Computed values

amorphous oxide with a metal composition of In:Ga:Zn = 3:1:1, In atom (bonded to 5 O at 2.10 to 2.20 Å), pristine structure from quench run 3 by DFT-r2SCAN (remark: such values missed their lab check, which had only other elements; a learned potential made the glass) → quadrupole coupling C_Q of ¹¹⁵In 334 MHz, field-gradient asymmetry η 0.40
dried amorphous SiO2, with strained, exposed Si and 1.4 free OH per nm², C atom (in C3H5O2; bonded to 2 O and C) of reacted EtCOOH (split into C3H5O2 (on Si) and H (on O)), coverage 0.69 per nm² by PBEsol ΔSCF on r2SCAN+rVV10 geometries (remark: not checked against measurements; one small patch, and a learned potential made the glass; the surface is metastable, as it has a lower form; other products may be lower; less sure, as electrons probably drifted into a level that the hole pulls down) → core-level C 1s binding-energy shift (relative to C bonded to 2 O and C in gaseous EtCOOH) -0.07 eV
slab of Pca2_1 HfO2(111) in contact on both sides with the Si face of short-circuited NiSi2(111) electrodes, t_FE = 6 cation layers, NiSi2 (fluorite type) strained to match the FE, single domain, abrupt electrode/FE interfaces, P = 0 for cubic fluorite by PBEsol on r2SCAN+rVV10 geometries (remark: the same calculation in r2SCAN+rVV10 missed its lab check; the electrode is strained by up to 6.5%; includes any change in the interface's bonding) → change in the electron barrier on polarization switching (pointing away from the electrode minus toward it) -0.42 eV
the reactant complex of the gas-phase reaction C6H5NH2 + Si(NH2)(OSiH3)3 → NH3 + Si(OSiH3)3(NHC6H5), singlet; second reactant: a molecular model of an amino group on oxide; surface modeled: silicon oxynitride by PW6B95-D3(BJ)//ωB97X-D3(BJ) (remark: not checked against measurements) → enthalpy at 298 K relative to the separated reactants -31.0 kJ/mol
WSi2, surface step with line direction [1-10] on the (110) plane, C11b structure, unreconstructed, one layer high, from the vicinal (3 3 -2) surface with terraces 11.7 Å wide, third lowest-energy edge termination in PBEsol at midway chemical potentials, whose least coordinated atom is W with 5 neighbours, with 1 fewer Si atom per period than the crystal and its terraces would have, for the W atom with 5 neighbours within 3.13 Å by DFT-PBEsol → outward displacement from the bulk site (normal to the vicinal surface) -0.17 Å, mean change in its bond lengths from the bulk -4.1 %, centre of its occupied d states (relative to the Fermi level) -2.08 eV
metal-insulator-metal stack (amorphous Al2O3, W(110) electrodes, O excess of 6.2 atoms/nm²), W atom (bonded to 2 O at 2.14 to 2.41 Å, 1 Al at 2.62 Å and 7 W at 2.63 to 3.18 Å; in the electrode's outer plane) in a stack by LAK ΔSCF on r2SCAN geometries (remark: atoms' shifts narrowly missed their lab check; one small model of the interface; the stack has a lower, rebuilt form) → core-level W 4f7/2 binding energy (from the Fermi level, calibrated to one measured line) 31.30 eV, core-level W 4f binding-energy shift (relative to the mean line inside the electrode) 0.11 eV
ScPtSi (Pnma), r2SCAN structure, axes b < a < c by r2SCAN+SOC + Boltzmann transport with a constant mean free path (remark: the same calculation in r2SCAN missed its lab check; so anisotropic that a polycrystal's value can lie far from the mean) → apparent carrier density from the size of the mean Hall coefficient at 295 K 1.77 ×10²² cm⁻³, Hall mobility at 295 K per nm of mean free path 1.85 cm²/(V s)
CHNCHC* → CCHNC* + H* on Co/Si-terminated CoSi(100) by harmonic transition-state theory on RPBE//rev-vdW-DF2 → log10 of the forward rate constant in s⁻¹ (200 °C) 5.8, log10 of the forward rate constant in s⁻¹ (300 °C) 7.3, log10 of the forward rate constant in s⁻¹ (400 °C) 8.3, log10 of the backward rate constant in s⁻¹ (300 °C, per site at unit coverages) 8.4
H scission step SiHOC(CH3)(CHC(CH3)(O))* → SiOC(CH3)(CHC(CH3)(O))* + H* on the (110) facet of Mo by optB88-vdW//rev-vdW-DF2 (remark: not checked against measurements) → reaction energy (each species adsorbed separately) -0.05 eV
tetragonal TiSrO3 (I4/mcm), Va_Sr center, charge -1, spin 1/2, about C1 symmetry, nucleus: Sr with 12 O at 2.55 to 3.03 Å, 3.03 Å from the atom with the most spin by PBEsol on HSE06 geometries (remark: this charge is never the stable one; some of the distortion may be the host's own; the isotropic part lacks core polarization) → isotropic ⁸⁷Sr hyperfine coupling a 1.89 MHz, axial ⁸⁷Sr hyperfine coupling b (A∥ = a + 2b) 0.04 MHz
gas-phase dissociative electron attachment e⁻ + GaCl(NMe2)2 → GaCl(NMe2) + NMe2⁻ by B2GP-PLYP-D3(BJ)//ωB97X-D3(BJ) (remark: not checked against measurements) → thermochemical threshold energy at 0 K 2.70 eV
amorphous oxide with a metal composition of In:Ga:Zn = 4:2:3, O atom (bonded to 2 In, 1 Ga and 1 Zn; 2.87 Å from the defect) at interstitial H (charge -1; as a hydroxyl; nearest metals Ga at 2.2 Å, Zn at 2.2 Å, Ga at 2.5 Å, Zn at 2.6 Å and In at 3.1 Å) by HSE06 on r2SCAN geometries (remark: such values missed their lab check; a learned potential made the glass; metals trap two of the electrons, and in HSE06 such forms are almost never as stable as charge +1; includes a lasting rearrangement of the glass) → quadrupole coupling C_Q of ¹⁷O 2.24 MHz
CH3C(CH2)CH3 on the Mo/Si-terminated (110) surface of tetragonal MoSi2 by optB88-vdW//rev-vdW-DF2 (remark: the same calculation in rev-vdW-DF2 missed its lab check on binding energies) → harmonic free energy of adsorption at 10 Pa (200 °C) 0.29 eV, harmonic free energy of adsorption at 10 Pa (300 °C) 0.59 eV, harmonic free energy of adsorption at 10 Pa (400 °C) 0.88 eV
TaI2* + H* → TaI* + HI* on Si-terminated TaSi2(10-12) by harmonic transition-state theory on r2SCAN+rVV10//rev-vdW-DF2 (remark: the same calculation in rev-vdW-DF2 missed its lab check on barriers) → log10 of the backward rate constant in s⁻¹ (300 °C, per site at unit coverages) 12.0
InGaZnO4 with an amorphous structure, In atom (with a share of the trapped electrons; neighbours O at 2.12, 2.18, 2.19 and 2.27 Å; nearest metal Ga at 2.69 Å; 5.23 Å from the defect) at interstitial H (charge -1; as a hydroxyl; nearest metals Ga at 2.4 Å, Zn at 2.7 Å, In at 2.7 Å, Ga at 2.9 Å and Ga at 3.0 Å) by DFT-r2SCAN (remark: such values missed their lab check, which had only other elements; a learned potential made the glass; metals trap two of the electrons, and in HSE06 such forms are almost never as stable as charge +1; includes a lasting rearrangement of the glass) → quadrupole coupling C_Q of ¹¹⁵In 223 MHz, field-gradient asymmetry η 0.73
the Ti adatom on Al-terminated D022 Al3Ti(001), ideal cut, lowest-energy termination by DFT-r2SCAN (remark: not checked against measurements; its lowest form is Ti on Al's site plus Al adatom; uses lower magnetic states in which it wasn't relaxed) → Vineyard attempt frequency 13 THz, magnitude of the saddle's imaginary frequency 3.2 THz
amorphous In-Ga-Zn oxide (In:Ga:Zn = 1:1:2), Ga atom (bonded to 4 O; 2.59 Å from the defect) at an O vacancy holding two H (charge +2; as one H on metal and a hydroxyl; the missing O was bonded to 1 In, 1 Ga and 2 Zn; nearest metals In at 2.0 Å, Zn at 2.2 Å, Zn at 2.4 Å, Ga at 2.6 Å and Zn at 3.5 Å) by DFT-r2SCAN (remark: such values missed their lab check; a learned potential made the glass; includes a lasting rearrangement of the glass) → quadrupole coupling C_Q of ⁷¹Ga 24.6 MHz, field-gradient asymmetry η 0.43
bond scission of adsorbed CH3CO that gives CH3C* and O* on cobalt (0001) by r2SCAN+rVV10//rev-vdW-DF2 (remark: not checked against measurements) → reaction energy (each species adsorbed separately) -0.49 eV
bond scission of adsorbed CH3CH2CHCH2 that gives CH3CHCHCH2* and H* on ruthenium (10-15) by RPBE//rev-vdW-DF2 (remark: not checked against measurements) → reaction energy (each species adsorbed separately) -0.52 eV
V_O in an W(110)/m-HfO2(010)/W(110) stack, 1.7 Å from the outermost electrode layer at interface 1, site with 1 Hf + 2 W nearest neighbours, areal density 9.4×10¹³ cm⁻² by LAK (remark: one site in one model) → number of Bader electrons that the electrode gains from the defect 1.04
the aqueous reaction HF + Si(NH2)(OSiH3)2(NHSiH3) → SiH3(NH2) + SiF(NH2)(OSiH3)2, undissociated molecules at 1 mol/L in pure water, no explicit solvent by ωB97M-V/C-PCM//B3LYP-D4 (remark: checked against only a few measurements) → Gibbs energy of reaction at 25 °C -73.5 kJ/mol
NiSi (Pnma), free-standing 1.17 nm thick (010) film, 7 atomic layers, with 3.5 N atoms/nm² adsorbed in an ordered layer on the top face, 300 K, current along [001] by PBEsol on rescaled r2SCAN geometries (remark: not checked against measurements) → ballistic conductance per width (Fermi level shifted by -0.2 eV) 5.03 G₀/nm, ballistic conductance per width (Fermi level shifted by -0.1 eV) 4.70 G₀/nm, ballistic conductance per width (Fermi level shifted by +0.1 eV) 4.95 G₀/nm, ballistic conductance per width (Fermi level shifted by +0.2 eV) 4.83 G₀/nm
In0.5Ga0.5P (110) surface, otherwise clean, reaction CH3* + H* → CH4(g) (recombinative desorption) at two bonded surface atoms (Ga-CH3 and P-H), surface cell area 1.36 nm² by r2SCAN+rVV10 (remark: one random arrangement of the alloy) → Bader charge of the reacting P atom at the transition state -0.74 e, Bader charge of the reacting Ga atom at the transition state 0.98 e, Bader charge of the reacting H atom at the transition state 0.05 e, Bader charge of the reacting C atom at the transition state -0.41 e
amorphous oxide of Ga and Zn in the atomic ratio 2:1, O atom (neighbours Ga at 1.87 Å (which has 3 O), Ga at 1.87 Å (4 O), Ga at 1.93 Å (4 O); 3.18 Å from the defect) at an O vacancy (charge +1; the missing O was bonded to 2 Ga and 1 Zn; nearest metals Zn at 1.9 Å, Ga at 1.9 Å, Ga at 2.5 Å, Ga at 3.1 Å and Ga at 3.2 Å) by DFT-r2SCAN (remark: a learned potential made the glass; this form is never the stable one in HSE06) → net s spin on the atom (in its PAW sphere) 0.008 electrons, net p spin on the atom (in its PAW sphere) 0.048 electrons